DFT results

According to PET-MAD-S 1.6+D3(BJ) (machine-learned potential), a sheet of BiSb3S3Te3 (space group Cm) (1L) has an E_form of -0.15 eV atom⁻¹.
At the r2SCAN level, tungsten-site zirconium (site 1 of 2) in ordered W0.25Mo0.75N (space group Cm) (1 out of 4) shows a unit cell dimension a of 10.04 angstrom, a cell length b of 5.757 angstrom, a cell parameter along the c axis of 5.651 angstrom, an average distance from the dopant site to its 6 nearest neighbors of 2.243 angstrom and a relative variation of the volume per atom of 1.185 %.